First-principles data

bare TiN(100) slab, reaction ZrCp(NMe2)3 → Zr(C5H5)(NMe2)2* + NMe2* (ZrCp(NMe2)3 = (cyclopentadienyl)tris(dimethylamido)zirconium) at a full inhibitor layer of aniline (bound by aniline → C6H6N* + ½ H2; 4.5 per nm²), 1.78 nm² cell by optB88-vdW//r2SCAN+rVV10 (remark: not checked against measurements; from a constrained structure, not a true saddle; its electronic state is in doubt; the inhibitors move aside, over an unknown barrier) → activation energy from the adsorbed state 4.87 eV
a-HfO<sub>2</sub> slab with 6.7 surface OH per nm², reaction Ge2H6 → GeH3* + GeH3*, 1.19 nm² cell by r2SCAN+rVV10 (remark: this method missed its lab check on barriers; a lower path may exist; one patch of a glass that a learned potential made) → activation energy from the adsorbed state 1.10 eV, transition-state level, with the zero of energy at the separated reactants 0.47 eV
amorphous SiO2 with 4.1 OH per nm², reaction C10H23Si* + H2O → C10H24OSi + H* at a full inhibitor layer of (dimethylamino)dimethyl(octyl)silane (bound by SiMe2(nOct)(NMe2) + H* → SiC10H23* + C2H7N; 2.8 per nm²), 1.45 nm² cell by optB88-vdW//r2SCAN+rVV10 (remark: r2SCAN+rVV10 missed its lab check on layers' densities and losses; one patch of a glass that a learned potential made; the reference surface relaxed to a lower form; the slab has a lower form) → activation energy from the adsorbed state 1.13 eV, transition-state level, with the zero of energy at the separated reactants 0.72 eV, E(adsorbed products) − E(separated reactants) -0.27 eV, E(separated products) − E(separated reactants) 1.53 eV, energy of desorption of the volatile product 1.80 eV